Computed values

## removal of one iodine atom from an isolated CdI₂ molecule to leave CdI
B2GP-PLYP-D3(BJ)//ωB97X-D3(BJ) results
remark: not checked against measurements
D_0: 2.85 eV

## a free-standing (101) film of 6 cation layers cut from polar orthorhombic (Pca21) Hf0.5Zr0.5O2, polar axis c, Hf and Zr in alternate planes, 1×2 cell, with 1 × (O²⁻ added on the positive face and O²⁻ taken off on the negative face) per 74 Å² cell
r2SCAN+rVV10 results
remark: not checked against measurements
average Bader charge on the cations of cation plane 1, counting from the surface with positive polarization charge: 2.57 e
average Bader charge on the cations of cation plane 2, counting from the surface with positive polarization charge: 2.65 e
average Bader charge on the cations of cation plane 3, counting from the surface with positive polarization charge: 2.66 e
average Bader charge on the cations of cation plane 4, counting from the surface with positive polarization charge: 2.67 e
average Bader charge on the cations of cation plane 5, counting from the surface with positive polarization charge: 2.66 e
average Bader charge on the cations of cation plane 6, counting from the surface with positive polarization charge: 2.59 e

## hcp Ru(0001) with 7.9 N atoms per nm², deposited at random and annealed, mean of 2 samples, 101 Å² surface cell
PBEsol + Boltzmann transport results
remark: the same calculation in r2SCAN missed its lab check
drift-momentum loss fraction 1 − p on electron scattering (specular = 0): 0.801
resistivity size-effect coefficient per surface, Δρ × t, thick-film limit: 5.76 μΩ cm nm

## (0001) facet of a graphite crystal, one impact of a neutral 48 eV Ar atom, incident along the normal, aimed at a point 0.1 Å from the highest C atom, on a line that passes 0.10 Å from C at the top and 1.36 Å from C at the top, slab at 0 K, depths below the host's highest atom, negative above it
r2SCAN molecular dynamics results
remark: one trajectory, not a mean
shortest projectile–atom distance in the 0.9 fs snapshot: 3.42 Å
shortest projectile–atom distance in the 5.1 fs snapshot: 2.77 Å
shortest projectile–atom distance in the 9.4 fs snapshot: 2.14 Å
shortest projectile–atom distance in the 14 fs snapshot: 1.56 Å
shortest projectile–atom distance in the 18.3 fs snapshot: 1.27 Å
shortest projectile–atom distance in the 20.5 fs snapshot: 1.34 Å

## O interstitial defect in amorphous InGaZnO₄, at a site where it rests at charge 0 as a peroxide ion, with O bonded to Ga at 2.04 Å, Zn at 2.16 Å, In at 2.27 Å, and O bonded to Ga at 2.06 Å, Ga at 2.15 Å, In at 2.42 Å, Fermi level at the conduction band minimum, against ½O2
DD-PBE0 results
remark: a learned potential made the glass; not checked against measurements, and a related check on crystals missed; a single hole may be bound too weakly; one site in one model
defect formation energy, q = -1: -0.11 eV

## (0001) surface of fluorinated α-Al₂O₃, 15.3 F atoms/nm², ligand transfer F* + SiCl2(CH3)2 → Cl* + SiFCl(CH3)2, which hands Cl to a top Al atom (originally bonded to 3 O and 3 F), 1.37 nm² cell
r2SCAN+rVV10 results
remark: not checked against measurements
ΔE_ads before reaction (negative if bound): -0.32 eV
ΔE (separated reactants → separated products, most stable surface structure found): 0.68 eV

## 4H-SiC in No. 186, point defect Agᵢ, net spin 1 μB at charge 0 and 0 μB at charge -1, in a metastable form at charge 0
HSE06 hybrid DFT results
remark: one charge is never the lowest (negative U); such values missed their lab check
Franck–Condon energy EFC in final charge state 0, from the ground-state geometry of initial charge state -1: 0.43 eV
SHR in charge state 0, from the geometry of charge state -1: 7.1
effective phonon frequency ħΩ for charge state 0 in the 0/-1 configuration coordinate diagram: 54 meV
Franck–Condon energy EFC in final charge state -1, from the ground-state geometry of initial charge state 0: 0.40 eV
SHR in charge state -1, from the geometry of charge state 0: 6.4
effective phonon frequency ħΩ for charge state -1 in the 0/-1 configuration coordinate diagram: 56 meV

## Mo(110)-(2×1) with 0.5 ML of O in threefold hollow sites, Hf atom (bonded to 4 Cl, and to 2 O of the surface) of intact adsorbed HfCl4, coverage 0.89 per nm²
PBEsol ΔSCF on r2SCAN+rVV10 geometries results
remark: its lab check passed, but had no case like this; its calibration, in a metal, may not carry over; at best metastable, as a reacted form is lower; less sure for a transition metal in a compound
BE(Hf 4f7/2) relative to the Fermi edge with single-line experimental calibration: 16.36 eV